Simulation summary

Formula  Space group  Case  Method  Remark  Result
KLuF4  R-3m  -  PBEsol  -  elastic tensor component C44 30.26 GPa; Poisson's ratio (Voigt–Reuss–Hill average) 0.275; longitudinal wave velocity of the polycrystalline aggregate 4.327 km s⁻¹; transverse wave speed c_T in a polycrystalline solid 2.412 km s⁻¹; Debye temperature (elastic) 322.6 K
orthorhombic In₂O₂ClBr  Pmm2  nanosheet, 2-layer slab  LDA  doubtful  E_vac − E_VBM 7.38 eV
MgZn3Cl8  P1  -  PBEsol  -  harmonic mean of the directional hole effective masses 1.384 m0; ΔH_mix relative to ZnCl₂ (Pna21) and MgCl₂ (Pna21) 0.601 meV/atom
pyrite-type platinum dibismuthide  -  (001) surface plane, 3.4 Å thick film  PBE  -  mean nearest-neighbour (NN) spacing 2.683 Å; vertical distance between the film's topmost and bottommost nuclei 1.101 Å; shortest nearest-neighbor distance 2.683 Å
trigonal In₅GaP₆  P3m1  neutral In self-interstitial (Inᵢ), 36 atoms per supercell  PBEsol  -  max. displacement of host atoms 2.687 Å
gold  -  -  PBEsol  doubtful  average DOS within approximately ±0.4 eV of the Fermi level 0.263 states/eV per atom
monoclinic ordered Hg₀.₄Zn₀.₆S  Cm  -  r2SCAN  -  unit cell dimension a 6.808 Å; cell length b 3.931 Å; unit cell dimension c 16.58 Å
tetragonal ordered CdSe₀.₅Te₀.₅  P4̄m2  neutral antisite Te on the Se sublattice (Te_Se), supercell size: 32 atoms, reference: pure elements  PBEsol  -  E_f 0.35 eV
AuIn2Sb2  P2/c  -  PBEsol  -  shortest nearest-neighbor distance 2.844 Å
orthorhombic ScGaO₃  Pnma  (001) surface plane, 7.5 Å thick film  LDA  -  E_vac − E_VBM 6.92 eV
rhombohedral TaWMoN₃  R3  neutral interstitial C (Cᵢ), supercell size: 24 atoms, reference: pure elements  PET-OMat-S (machine-learned potential)  -  E_f 3.82 eV
triclinic Sn₃SiS₄Se₄  P1  -  MACE-MPA-0 (machine-learned potential)  -  ΔH_f -0.39 eV/atom